| Compound | Case | Method | Remark | Result |
|---|---|---|---|---|
| gaseous SnMe(CF3) | name: methyl(trifluoromethyl)tin | ωB97X-D3(BJ) | - | shortest distance from the central tin atom to a ligand carbon atom 2.161 Å; longest center-to-ligand Sn–C distance 2.257 Å; C-Sn-C bond angle 90 ° |
| gaseous SnMe3Ph⁺ | doublet, cation of: trimethyl(phenyl)tin | ωB97X-D3(BJ) | - | shortest distance from the central tin atom to a ligand carbon atom 2.109 Å; longest center-to-ligand Sn–C distance 2.294 Å; minimum C-Sn-C angle 100 °; largest carbon–tin–carbon bond angle 117 ° |
| gaseous SnCpMe3⁻ | doublet, rearranged, anion of: (cyclopentadienyl)trimethyltin | ωB97X-D3(BJ) | - | d_min(Sn–C) 2.158 Å |
| gaseous SnMe2(iPr)⁺ | singlet, cation of: isopropyldimethyltin | ωB97X-D3(BJ) | - | shortest distance from the central tin atom to a ligand carbon atom 2.102 Å; longest center-to-ligand Sn–C distance 2.128 Å; minimum C-Sn-C angle 117 °; largest carbon–tin–carbon bond angle 122 ° |
| gaseous [SnEt2]2 | - | PBE0-D3(BJ) | - | shortest Sn–C bond distance between the central atom and a ligand 2.181 Å; upper end of the range of central Sn to ligand C distances 2.211 Å; IAO net atomic charge on the central tin atom 0.32 e; QTAIM charge on the central Sn 0.54 e; d(M···M), M = central atom 2.876 Å |
| gaseous SnMe3(nPr) | - | PBE0-D3(BJ) | - | shortest Sn–C bond distance between the central atom and a ligand 2.151 Å; upper end of the range of central Sn to ligand C distances 2.164 Å; IAO net atomic charge on the central tin atom 1.16 e; QTAIM charge on the central Sn 1.59 e |
| gaseous SnMe3(SiCl3)⁻ | doublet, anion of: trimethyl(trichlorosilyl)tin | ωB97X-D3(BJ) | - | shortest distance from the central tin atom to a ligand carbon atom 2.165 Å; longest center-to-ligand Sn–C distance 2.171 Å; distance between Sn and Si 2.645 Å; minimum C-Sn-C angle 103 °; largest carbon–tin–carbon bond angle 104 °; minimum C-Sn-Si angle 110 ° |
| gaseous SnMe3(OCH2CF3)⁻ | doublet, anion of: trimethyl(2,2,2-trifluoroethoxo)tin | ωB97X-D3(BJ) | the ion is at best metastable | shortest distance from the central tin atom to a ligand carbon atom 2.167 Å; longest center-to-ligand Sn–C distance 2.265 Å; distance between Sn and O 2.212 Å; minimum C-Sn-C angle 97 °; largest carbon–tin–carbon bond angle 104 °; minimum C-Sn-O angle 89 ° |
| gaseous SnCp(OH)⁻ | doublet, rearranged, anion of: (cyclopentadienyl)(hydroxo)tin | ωB97X-D3(BJ) | - | d_min(Sn–C) 2.483 Å; distance between Sn and O 2.070 Å |
| gaseous SnMe2(tBu)⁻ | singlet, anion of: (tert-butyl)dimethyltin | ωB97X-D3(BJ) | - | shortest distance from the central tin atom to a ligand carbon atom 2.232 Å; longest center-to-ligand Sn–C distance 2.268 Å; minimum C-Sn-C angle 94 °; largest carbon–tin–carbon bond angle 96 ° |
| gaseous SnMe3(CH2Ph)⁺ | doublet, cation of: (benzyl)trimethyltin | ωB97X-D3(BJ) | - | shortest distance from the central tin atom to a ligand carbon atom 2.111 Å; longest center-to-ligand Sn–C distance 2.379 Å; minimum C-Sn-C angle 96 °; largest carbon–tin–carbon bond angle 117 ° |
| gaseous SnMe3(OiPr)⁻ | doublet, anion of: isopropoxotrimethyltin | ωB97X-D3(BJ) | the ion is at best metastable | shortest distance from the central tin atom to a ligand carbon atom 2.173 Å; longest center-to-ligand Sn–C distance 2.279 Å; distance between Sn and O 2.176 Å; minimum C-Sn-C angle 96 °; largest carbon–tin–carbon bond angle 104 °; minimum C-Sn-O angle 89 ° |
| gaseous SnMe4⁺ | doublet, cation of: tetramethyltin | ωB97X-D3(BJ) | - | shortest distance from the central tin atom to a ligand carbon atom 2.104 Å; longest center-to-ligand Sn–C distance 2.533 Å; minimum C-Sn-C angle 96 °; largest carbon–tin–carbon bond angle 119 ° |
| gaseous SnCp(OH)⁺ | doublet, cation of: (cyclopentadienyl)(hydroxo)tin | ωB97X-D3(BJ) | - | shortest distance from the central tin atom to a ligand carbon atom 2.801 Å; longest center-to-ligand Sn–C distance 3.052 Å; distance between Sn and O 1.938 Å; cyclopentadienyl–tin–oxygen angle 98 ° |